First-principles data

α-cristobalite SiO2(101) with a single-silanol surface concentration of 4.9 × 10¹⁴ cm⁻², reaction O-Ti(OEt)3* + H → O-Ti(OEt)2* + EtOH (ligand's removal by a hydrogen atom; following O-H* + Ti(OEt)4 → O-Ti(OEt)3* + EtOH; the grafted Ti is bonded to one O of the surface), 1.63 nm² cell
functional: RPBE//r2SCAN+rVV10
remark: not checked against measurements
adsorption energy before reaction (negative if bound): 0.15 eV
reaction energy (from the separated reactants to the separated products): -0.53 eV
reaction energy (from the separated reactants to the adsorbed products, before desorption): -0.59 eV
desorption energy of the gaseous product: 0.06 eV

otherwise H-covered Si(110), reaction Si2H6(g) → SiH3* + SiH3* (dissociative adsorption) at two top atoms that face each other across a trough (bare Si and bare Si), 1.25 nm² cell
functional: HSE06-D3(BJ)//r2SCAN+rVV10
remark: not checked against measurements
adsorption energy before reaction (negative if bound): -0.44 eV
reaction energy (from the separated reactants to the product): -2.62 eV